DFT results

- LaPd3O4 in Pm-3n, No. 223: r2SCAN optical absorption per unit volume of a small spherical particle in water between 400 and 700 nm 18 μm²/μm³, optical absorption per unit volume of a small spherical particle in water between 700 and 1350 nm 8.2 μm²/μm³
- Ni2PtGe4 in R-3m, No. 166: r2SCAN optical absorption per unit volume of a small spherical particle in water between 400 and 700 nm 13 μm²/μm³, optical absorption per unit volume of a small spherical particle in water between 700 and 1350 nm 5.6 μm²/μm³
- Ba2IrAgZn6 in Fm-3m, No. 225: r2SCAN optical absorption per unit volume of a small spherical particle in water between 400 and 700 nm 13 μm²/μm³, optical absorption per unit volume of a small spherical particle in water between 700 and 1350 nm 6.9 μm²/μm³
- Sc3Bi2Te in C2/m, No. 12: r2SCAN+rVV10 optical absorption per unit volume of a small spherical particle in water between 400 and 700 nm 12 μm²/μm³, optical absorption per unit volume of a small spherical particle in water between 700 and 1350 nm 6.4 μm²/μm³
- La2ScPd4Ga3 in P-4m2, No. 115: r2SCAN optical absorption per unit volume of a small spherical particle in water between 400 and 700 nm 24 μm²/μm³, optical absorption per unit volume of a small spherical particle in water between 700 and 1350 nm 5.9 μm²/μm³
- Ca3Pd4Ga2 in C2/m, No. 12: r2SCAN optical absorption per unit volume of a small spherical particle in water between 400 and 700 nm 31 μm²/μm³, optical absorption per unit volume of a small spherical particle in water between 700 and 1350 nm 5.4 μm²/μm³
- Ti2Ni2Cu2InAl in P-4m2: r2SCAN optical absorption per unit volume of a small spherical particle in water between 400 and 700 nm 12 μm²/μm³, optical absorption per unit volume of a small spherical particle in water between 700 and 1350 nm 6.2 μm²/μm³
- LaZn in Cmcm, No. 63: r2SCAN optical absorption per unit volume of a small spherical particle in water between 400 and 700 nm 24 μm²/μm³, optical absorption per unit volume of a small spherical particle in water between 700 and 1350 nm 4.2 μm²/μm³
- Ba2Pt6ZnB in R-3m, No. 166: r2SCAN optical absorption per unit volume of a small spherical particle in water between 400 and 700 nm 16 μm²/μm³, optical absorption per unit volume of a small spherical particle in water between 700 and 1350 nm 4.5 μm²/μm³
- Mg3Ni2Zn in Fd-3m, No. 227: r2SCAN optical absorption per unit volume of a small spherical particle in water between 400 and 700 nm 16 μm²/μm³, optical absorption per unit volume of a small spherical particle in water between 700 and 1350 nm 4.6 μm²/μm³
- DyCu3Mn4O12 in Im-3: r2SCAN+U optical absorption per unit volume of a small spherical particle in water between 400 and 700 nm 7.6 μm²/μm³, optical absorption per unit volume of a small spherical particle in water between 700 and 1350 nm 3.4 μm²/μm³
- Pd4Pt2Cu3 in C2/m, No. 12: r2SCAN optical absorption per unit volume of a small spherical particle in water between 400 and 700 nm 17 μm²/μm³, optical absorption per unit volume of a small spherical particle in water between 700 and 1350 nm 3.7 μm²/μm³
- CaCe3P4 in Cmmm, No. 65: r2SCAN optical absorption per unit volume of a small spherical particle in water between 400 and 700 nm 13 μm²/μm³, optical absorption per unit volume of a small spherical particle in water between 700 and 1350 nm 3.1 μm²/μm³
- Hf3MnRh2 in P4/mmm, No. 123: r2SCAN optical absorption per unit volume of a small spherical particle in water between 400 and 700 nm 13 μm²/μm³, optical absorption per unit volume of a small spherical particle in water between 700 and 1350 nm 6.1 μm²/μm³
- Sr3Cu4Sb4 in Immm, No. 71: r2SCAN optical absorption per unit volume of a small spherical particle in water between 400 and 700 nm 9.6 μm²/μm³, optical absorption per unit volume of a small spherical particle in water between 700 and 1350 nm 3.3 μm²/μm³
- Ca3Zn8Al in R3m: r2SCAN optical absorption per unit volume of a small spherical particle in water between 400 and 700 nm 10 μm²/μm³, optical absorption per unit volume of a small spherical particle in water between 700 and 1350 nm 2.9 μm²/μm³
- YAu2Al2 in P4/nmm, No. 129: r2SCAN optical absorption per unit volume of a small spherical particle in water between 400 and 700 nm 23 μm²/μm³, optical absorption per unit volume of a small spherical particle in water between 700 and 1350 nm 5.6 μm²/μm³
- La4AuC in C2/c, No. 15: r2SCAN optical absorption per unit volume of a small spherical particle in water between 400 and 700 nm 23 μm²/μm³, optical absorption per unit volume of a small spherical particle in water between 700 and 1350 nm 6.3 μm²/μm³
- Co2PtTe4 in Fd-3m, No. 227: r2SCAN optical absorption per unit volume of a small spherical particle in water between 400 and 700 nm 15 μm²/μm³, optical absorption per unit volume of a small spherical particle in water between 700 and 1350 nm 6.3 μm²/μm³
- Au3In in P63/mmc, No. 194: r2SCAN optical absorption per unit volume of a small spherical particle in water between 400 and 700 nm 22 μm²/μm³, optical absorption per unit volume of a small spherical particle in water between 700 and 1350 nm 2.1 μm²/μm³
- Ba3Zn9Ga2 in Immm, No. 71: r2SCAN optical absorption per unit volume of a small spherical particle in water between 400 and 700 nm 17 μm²/μm³, optical absorption per unit volume of a small spherical particle in water between 700 and 1350 nm 5.1 μm²/μm³
- Pt7InGe2Bi2 in I4/mmm, No. 139: r2SCAN optical absorption per unit volume of a small spherical particle in water between 400 and 700 nm 14 μm²/μm³, optical absorption per unit volume of a small spherical particle in water between 700 and 1350 nm 4.5 μm²/μm³
- ZrNi5Si2 in Immm: r2SCAN optical absorption per unit volume of a small spherical particle in water between 400 and 700 nm 18 μm²/μm³, optical absorption per unit volume of a small spherical particle in water between 700 and 1350 nm 4.7 μm²/μm³
- NiZnAl4 in I41/amd, No. 141: r2SCAN optical absorption per unit volume of a small spherical particle in water between 400 and 700 nm 10 μm²/μm³, optical absorption per unit volume of a small spherical particle in water between 700 and 1350 nm 8.6 μm²/μm³